Computed values

[DFT-r2SCAN] GaPdLiF₆ [P3̄1c]: average spin moment ms per Pd site including the moments it induces = 2 μ_B
[r²SCAN+U+rVV10] TiCl₃ (titanium trichloride) [C2/m]: average spin moment ms per Ti site including the moments it induces = 1 μ_B
[r²SCAN+U+rVV10] FeH2C8O8F12 [P-1]: average spin moment ms per Fe site including the moments it induces = 4 μ_B
[r²SCAN+U] EuMg(CO3)2 [R-3]: average spin moment ms per Eu site including the moments it induces = 7 μ_B
[r²SCAN+U] CoNaF₆ [R3̄m]: average spin moment ms per Co site including the moments it induces = 2 μ_B
[r²SCAN+U] RaMnF4 [Cmc21]: average spin moment ms per Mn site including the moments it induces = 5 μ_B
[DFT-r2SCAN] Mn₂VTa₃ [P4/mmm] (remark: With all its spins parallel, the crystal lies 4.7 meV per spin above this order in r2SCAN, which is far less than in the model. So its spins don't follow the model, and none of these values can be relied on): average spin moment ms per V site including the moments it induces = 0.49 μ_B
[r²SCAN+U] CoLuRbO₃ [Cmcm]: average spin moment ms per Co site including the moments it induces = 3 μ_B
[r²SCAN+U] CoCuAs₂O₇ [P1] (remark: Some of its fitted couplings may be false, so none of these values can be relied on): average spin moment ms per Cu site including the moments it induces = 1 μ_B, average spin moment ms per Co site including the moments it induces = 3 μ_B
[DFT-r2SCAN] TiVMoPt [F-43m]: average spin moment ms per V site including the moments it induces = 1 μ_B
[r²SCAN+rVV10] C₁₂H₁₄CoF₂N₂O₈ [C2/m]: average spin moment ms per Co site including the moments it induces = 3 μ_B
[r²SCAN+U] InNiSr₃O₆ [C2/c]: average spin moment ms per Ni site including the moments it induces = 1 μ_B